Simulation summary

With DD-r²SCAN, we obtain for interstitial H next to interstitial H in hexagonal La2O3 (P-3m1) (in its lowest form at each charge) (remark: the pair may not be bound; not checked against measurements) a (0/2-) defect level above the top of the valence band of 4.11 eV, a pressure coefficient of ε(0/-2) − E_V of 13 meV/GPa and a pressure coefficient of E_C − ε(0/-2) of -10 meV/GPa.
Calculations on an interstitial H atom (H_i) in GaN (gallium(III) nitride) (-1 charge state, 1 × 10²⁰ defects per cm³, excluding phonon scattering by free carriers) with HSE06 (partly with r²SCAN force constants) + T-matrix and Boltzmann transport (remark: the same calculation in r2SCAN missed its lab check on dopants that give free carriers; the defect's scattering is probably a little low) yield a phonon thermal conductivity normal to the c-axis at 300 K of 158 W/(m·K) and a phonon thermal conductivity parallel to the c-axis at T = 300 K of 160 W/(m·K).
With ωB97M-V//r²SCAN+rVV10 with a CCSD(T) cluster correction, we obtain for the etch step (*O)3Si(CH3) + HF(g) + H2O(g) → (*O)3SiF + CH4(g) + H2O(g) (HF replacing CH3, with H2O as the proton's relay) on amorphous SiO2 with 4.1 Si-CH3 per nm² (Si site, starting bonds (Å): O 1.62, O 1.64, O 1.67, C 1.85, cell 1.45 nm²) (remark: not checked against measurements; one patch of a glass that a learned potential made; one site of one small amorphous model) an initial-state coadsorption energy E_coads for both molecules (negative values indicate binding) of -0.89 eV.
Calculations on CH3NCH(a) → CH3NC(a) + H(a) on the Al-terminated (100) face of RuAl with optB88-vdW//rev-vdW-DF2 (remark: not checked against measurements) yield an energy change of the surface reaction, each species adsorbed on its own of 0.70 eV.
With CCSD(T)//ωB97X-D3(BJ), we obtain for the dissociation of an isolated FCO molecule into CF and O⁻ upon capture of a free electron (remark: not checked against measurements) a thermodynamic threshold energy at 0 K of 5.41 eV.
Calculations on Mg substituting for Al next to C substituting for Al (Mg_Al–C_Al) in α-aluminum oxide (R-3c, #167) (charge 0, C1 symmetry, local vibrational mode: the 3rd highest of 3, mostly of atoms other than the defect's C) with PBEsol at r²SCAN's lattice (remark: its lab check passed, but had no case like this) yield a harmonic frequency ω of 1037 1/cm.
With a collision-limit estimate on ωB97M-V//PBE0-D3(BJ), we obtain for the gas-phase reaction GeMe3(nPr) → GeMe3 + nPr (remark: not checked against measurements) an upper-limit estimate of log10(k_∞ / s⁻¹) at T = 200 °C of -15.7, an upper-limit estimate of log10(k_∞ / s⁻¹) at T = 300 °C of -9.4 and an upper-limit estimate of log10(k_∞ / s⁻¹) at T = 400 °C of -5.1.
With one-shot HSE06 on r²SCAN+rVV10 orbitals and geometries, we obtain for a free-standing (001) film of 6 cation layers cut from polar orthorhombic (Pca21) Hf0.5Zr0.5O2 (polar axis c, Hf and Zr in alternate planes, at +3% biaxial strain, with 1 × (OH⁻ added on the positive face and H⁺ added on the negative face) per 28 Å² cell) (remark: not checked against measurements; sensitive to the arrangement of H; the k-mesh can miss a band edge) an ionisation energy E_I on the P+ side of 7.63 eV, an E_vac − E_VBM at the negative polar surface of 6.92 eV, an electron affinity χ of the positively poled surface of 2.51 eV, an EA of the negatively polarized surface of 1.80 eV and a computed band gap (counting any surface states) of 5.12 eV.
With HSE06 on r²SCAN geometries, we obtain for an In atom (bonded to 6 O; to 5 O without the defect; 2.61 Å from the defect) at interstitial H (charge -1; as a hydroxyl; nearest metals Zn at 2.3 Å, In at 2.5 Å, In at 2.6 Å, In at 3.0 Å and Ga at 3.5 Å) in low-density non-crystalline InGaZnO4 (mass density 5.53 g/cm³) (remark: such values missed their lab check, which had only other elements; a learned potential made the glass; metals trap two of the electrons, and in HSE06 such forms are almost never as stable as charge +1; includes a lasting rearrangement of the glass) a ¹¹⁵In nuclear quadrupole coupling constant (C_Q) of 217 MHz.
Calculations on oxygen outdiffusion at the rhodium (111) surface (surface coverage of 5.3 O atoms per nm², 3 per supercell, most weakly adsorbed atom going from its most favorable site no deeper than 2.15 Å to its most favorable surface site, the rest left on the surface) with BEEF-vdW on rescaled rev-vdW-DF2 geometries (remark: not checked against measurements) yield an overall energy barrier without zero-point correction of 0.06 eV.
Calculations on a threefold-coordinated Ga atom with one dangling bond and three N neighbours, near the interface between SiO2 and GaN(1-100) (0.7 Å into the GaN from interface 1, total charge 0, reaction: Ga• + H2 → Ga-H + H) with RPBE (remark: one path at one site in one model; a doubtful saddle; no saddle lies above both ends; not checked against measurements) yield a relative energy of the transition state (zero: separated neutral dangling bond and H2 gas molecule) of 1.90 eV.
With LAK, we obtain for hexagonal Li5Ni3N3 (P-62m, #189) (structure optimized with r2SCAN) an areal ballistic conductance for transport normal to the (0001) plane of 1.28 ×10¹⁵ S/m², an areal ballistic conductance for transport normal to the (10-10) plane of 0.111 ×10¹⁵ S/m², an areal ballistic conductance for transport normal to the (11-20) plane of 0.115 ×10¹⁵ S/m² and an areal ballistic conductance for transport normal to the (10-11) plane of 1.09 ×10¹⁵ S/m².
Calculations on the gas-phase dissociation Mo(allyl)(CO)2⁺ → Mo(allyl)(CO)⁺ + CO with ωB97M-V//ωB97X-D3(BJ) (remark: not checked against measurements; far from the other functionals; a ground state's spin is unsure) yield a dissociation energy (T = 0 K) of 1.33 eV.
Calculations on the reaction HfCl4 → HfCl3* + Cl* at a full inhibitor layer of acetylacetone (enol) (bound by Hacac → C5H7O2* + ½ H2; 2.7 per nm²), less one molecule per cell, on bare copper(111) (A = 1.48 nm², P = 10 Pa) with transition-state theory on rev-vdW-DF2//r²SCAN+rVV10 (remark: not checked against measurements; its electronic state is in doubt; with estimated vibrations) yield an Arrhenius activation energy of the reaction from the adsorbed state at 250 °C of 1.11 eV, a common logarithm of the forward reaction rate coefficient (per second, from the adsorbed state) at 250 °C of 2.4 and a log10 of the site-normalized forward reaction rate in s⁻¹ at 250 °C, treating the reaction as irreversible of 2.4.
Calculations on Sn_6 on Ru(0001)-(2×2)-O (0.25 ML, hcp sites) (most stable configuration found, no reaction with the surface) with r²SCAN+rVV10 (remark: this method missed its lab check; a larger cell may hold a lower, longer shape; the slab's magnetism may be an artefact) yield an energy gain per atom on clustering of isolated adatoms (positive if clustering is favorable) of 0.00 eV, a single-atom removal energy, referenced to an isolated adatom on the surface of -0.20 eV, a cluster binding energy per atom with respect to atoms in vacuum (> 0 if bound) of 4.26 eV, an E_frag (4 + 2 atoms, fragments adsorbed) of 0.14 eV and an E_frag (3 + 3 atoms, fragments adsorbed) of -0.63 eV.
With PBEsol + Boltzmann transport with a constant relaxation time, we obtain for Au (gold) (structure optimized with r2SCAN) (remark: the same calculation in r2SCAN missed its lab check on Hall coefficients for a constant mean free path) an ordinary R_H at 295 K (low-field limit, negative if electron-like) of -0.801 ×10⁻¹⁰ m³/C.